Calculations on a Si dangling bond (backed by three Si, a model of the Pb1 centre) with added SH near the interface of Si4O5N2 layer on Si(001) (1.1 Å from interface 2 on the Si side) with HSE06 (remark: one site in one model; the passivant also bonds to other atoms) yield a M_tot (spin) for charge state +2 of 0.00 μB.
With HSE06, we obtain for vacant O site near the boundary between non-crystalline SiO2 and non-crystalline InGaZnO4 (distance to interface 2 = 1.2 Å, in a-InGaZnO4, In coordination number 3) (remark: one site in one model) a M_tot (spin) for charge state -1 of 1 μB, a shortest In–In internuclear distance across the vacancy with defect charge q = -1 of 2.87 Å and a maximum on-site spin moment from Hirshfeld partitioning, on In, charge state -1 of 0.28 μB.